When a parallel bilayer of boron phosphide on MoS2 in AbA Ab stacking (registry given bottom first, anions in caps, strained to a shared lattice constant a) is calculated with rev-vdW-DF2 (remark: not checked against measurements; sensitive to the choice of valence shells), the energy relative to AbA Bc stacking is 43.65 meV per unit cell and the vertical distance between the nearest atomic planes of adjacent layers is 3.572 angstrom.